Calculated properties

PBEsol gives monoclinic (P21/c) ZrO2 with Si on 6.25% of the cation sites (clamped to the polar phase's (111) plane at 0% biaxial strain, in its own lowest orientation, one quasi-random Zr30Si2O64 cell) (remark: not checked against measurements; the monoclinic phase is strongly distorted) a shortest edge length of the pseudo-cubic unit cell of 5.051 Å, an intermediate pseudocubic lattice constant of 5.174 Å and a longest pseudocubic lattice parameter of 5.400 Å.
HSE06 predicts that an interstitial S atom inside a free-standing 2H-MoS2 monolayer at +2% biaxial strain (remark: the same atoms are lower as another defect; such values missed their lab check) has a (+2/+1) charge transition level above the VBM of -0.14 eV, a (+2/+1) charge transition level below the CBM of 1.89 eV, a defect level ε(+2/+1) with respect to the vacuum level of -6.42 eV, a (+1/0) charge transition level above the VBM of 0.47 eV, a (+1/0) charge transition level below the CBM of 1.28 eV and a defect level ε(+1/0) with respect to the vacuum level of -5.81 eV.
HSE06 gives tellurium-doped HfO2 in the polar Pca2_1 phase, Te on 12.5% of cation sites (mechanically free, single Hf28Te4O64 SQS, monodomain, long axis as 1, polarization as 3, sign of P taken from the fluorite reference) (remark: not checked against measurements; functionals disagree widely) a piezoelectric stress coefficient e33 of -0.56 C/m2.
r²SCAN+rVV10 gives the reaction SiH2Cl* → SiH2* + Cl* (further dissociation; following SiH2Cl2 → SiH2Cl* + Cl*; the grafted Si is bonded to three Ru of the surface) on bare Ru(0001) (1.01 nm² cell) (remark: a ligand had already left the adsorbed group, unlike in the equation; the starting fragment isn't quite the equation's) a zero-point energy difference between transition state and initial state of 0.03 eV and a zero-point vibrational contribution to the energy of reaction of 0.05 eV.